DFT results

At the harmonic transition-state theory on RPBE//rev-vdW-DF2 level, the reaction Ru(acac)3* → Ru(acac)2* + acac* on Ru(10-15) precovered with 5.9 Al per nm² (1.69 nm² cell, acac: acetylacetonate) (remark: a lower path, on which other bonds change too, may exist; may be too fast, as any rise to the separated fragments isn't counted; the reactant is unbound in this method, so this means little) shows a log10 of the forward rate constant in s⁻¹ (200 °C) of -4.3, a log10 of the forward rate constant in s⁻¹ (300 °C) of -1.2 and a log10 of the forward rate constant in s⁻¹ (400 °C) of 1.1.
According to RPBE, diffusion of hafnium in bulk copper (remark: the same calculation in r2SCAN missed its lab check) has an activation energy including any defect formation of 1.45 eV.
At the HSE06 ΔSCF on r²SCAN+rVV10 geometries level, a C atom (in a molecule with no bond to the surface; bonded to 3 H and Si; one of 2 alike) of intact adsorbed SiMe2Cl2 on OH-terminated amorphous SiO2 (4.1 OH nm⁻²) (adsorbate coverage of 0.69 per nm²) (remark: not checked against measurements; one small patch, and a learned potential made the glass; the surface is metastable, as it has a lower form) shows a core-level C 1s binding-energy shift (relative to C bonded to 3 H and Si in gaseous SiMe2Cl2) of -0.60 eV.
At the DD-PBE0 on HSE06 geometries level, B on Si's site next to Ti on Si's site in beta-Si3N4 [P63/m] (charge 0, spin 1/2, about Cs symmetry, nucleus: N with 1 B at 1.63 Å, 1 Si at 1.78 Å and 1 Ti at 1.96 Å, with the most spin) shows an isotropic ¹⁴N hyperfine coupling a of 26.3 MHz, an axial ¹⁴N hyperfine coupling b (A∥ = a + 2b) of 35.0 MHz, a quadrupole coupling eQVzz/h of ¹⁴N of 4.21 MHz and a net spin on the atom (in its Voronoi cell) of 0.720 electrons.
According to DD-PBE0 on HSE06 geometries, the (Cu_i + Sn_Hf) complex in m-HfO2 (charge +2, spin 1/2, about C1 symmetry, nucleus: Hf with 7 O at 2.04 to 2.23 Å and 1 Cu at 2.56 Å, 2.56 Å from the atom with the most spin) has a net spin on the atom (in its Voronoi cell) of -0.005 electrons.
At the PBEsol ΔSCF on r²SCAN+rVV10 geometries level, an F atom (bonded to 3 Mo of the surface; one of 3 alike) of reacted ClF3 (split into Cl (on Mo) and 3 × F (on Mo)) on clean Mo(110) (adsorbate coverage of 0.89 per nm²) (remark: not checked against measurements; other products may be lower) shows a core-level F 1s binding-energy shift (relative to F bonded to Cl in gaseous ClF3, a mean over 3 such atoms, after adding the adsorbate-free surface's work function) of -3.71 eV.
According to transition-state theory on RPBE with r²SCAN+rVV10's prefactor, an individual Hf atom on the (100) surface of Ir (remark: the same calculation in r2SCAN+rVV10 missed its lab check on barriers; the prefactor is assumed, and may be tenfold off) has a rate per path of exchange with a surface atom (25 °C) of 5e-13 s⁻¹, a rate per path of exchange with a surface atom (100 °C) of 4.4e-08 s⁻¹, a rate per path of exchange with a surface atom (250 °C) of 0.019 s⁻¹ and a rate per path of exchange with a surface atom (400 °C) of 26 s⁻¹.
At the harmonic transition-state theory on RPBE//rev-vdW-DF2 level, the decomposition of surface-bound BH3 to surface-bound BH2 and H on Rh(211) with 5.6 coadsorbed Cl atoms per nm² (supercell area of 1.07 nm²) shows a log10 of the forward rate constant in s⁻¹ (200 °C) of 13.0, a log10 of the forward rate constant in s⁻¹ (300 °C) of 13.1, a log10 of the forward rate constant in s⁻¹ (400 °C) of 13.1 and a log10 of the backward rate constant in s⁻¹ (300 °C, per site at unit coverages) of 8.1.